First-principles data

When B2NP (space group P-4m2) is calculated with PET-OMAD-S (machine-learned potential), the compression modulus is 234 GPa.
When In2PN (space group P3m1) is calculated with DFT-r2SCAN, the heat of formation is -0.1 eV atom⁻¹.
When FeCuO (space group P4/nmm, no. 129) is calculated with PBEsol+SOC (remark: not the ground state), the magnetic moment per atom is 1.0 μB/atom.
When InAlBSb3 (space group Pmn21) is calculated with DFT-r2SCAN, the electron band mass is 0.06 mₑ.
We ran optPBE-vdW on CuBiIn$_{4}$ (space group P4/mmm, no. 123) and found that its V/N is 28 Å3/atom.
When Ba$_{2}$TcH$_{7}$ (space group Cm, no. 8) is calculated with B1WC, the calculated smallest direct gap is 2.875 eV.
When Mn$_{3}$Pb (space group P6$_{3}$/mmc, no. 194) is calculated with DFT-PBEsol, the heat of formation is 0.4 eV atom⁻¹.
When ScCoAl$_{5}$ (space group P4/mmm, no. 123) is calculated with MACE-MPA-0 (machine-learned potential), the stiffness matrix element C44 is 83.29 GPa, the Poisson's ratio from the Hill-averaged bulk and shear moduli is 0.235, the v$_{L}$ (polycrystal) is 7.720 km s⁻¹, the transverse sound velocity v$_{t}$ of the polycrystalline aggregate is 4.545 km s⁻¹ and the θ$_{D}$^el is 592.8 K.
When LaZn$_{3}$Ga (space group I4mm, no. 107) is calculated with DFT-r2SCAN, the phonon-limited basal-plane resistivity at 300 K is 16.82 μΩ-cm, the phonon-limited electrical resistivity ρ$_{c}$ at 300 K is 16.94 μΩ-cm, the electron-phonon coupling parameter is 0.398 and the mean free path of electrons at 300 K is 8.860 nm.
We ran HSEsol on BiFeO$_{3}$ (bismuth ferrite) (space group Pm, no. 6) (remark: not the ground state) and found that its magnetic moment per atom is 1.0 μB/atom. Experimentally, BiFeO3 (perovskite) has a saturation moment per atom of 0.01 μB (in a saturating field, 5 K, weak ferromagnetism of canted antiferromagnet, epitaxial film, SQUID magnetometry).
We ran SevenNet-l3i5 (machine-learned potential) on Tl$_{2}$ZrF$_{6}$ (space group P$\bar{3}$m1, no. 164) ((0001) biaxial strain, ε$_{∥}$ = +3%, ε$_{⊥}$ = 0) and found that its strain-induced change in total energy is 4.181 meV/atom and its average in-plane normal stress (+ tensile, − compressive) is 1.015 GPa.
When LaLuAg2Cu2Zn6 (space group Imm2) is calculated with DFT-HSE06, the heat of formation is -0.3 eV atom⁻¹.
When CuBC$_{4}$N$_{4}$ (copper(I) tetracyanoborate) (space group P$\bar{4}$3m, no. 215) (-1.2% equibiaxial strain in (111)) is calculated with N12, the lowest q = 0 optical phonon frequency ν$_{opt}$ (minus sign if imaginary) is 91.18 1/cm, the average electronic part of the relative permittivity is 2.967, the directionally averaged long-wavelength refractive index is 1.722 and the optical birefringence (extraordinary minus ordinary) is 0.016.
When TiAlSi (space group Cmcm, no. 63) is calculated with DFT-HSE06, the V/N is 15 Å3/atom.
When SnHg$_{3}$Se$_{2}$Te$_{2}$ (space group Fmm2, no. 42) (with the lattice vectors of SnPb$_{3}$Se$_{2}$Te$_{2}$) is calculated with DFT-HSE06, the calculated band-gap energy is 0.0 eV.
We ran rVV10 on As3PS6 (space group P21) and found that its compression modulus is 22 GPa.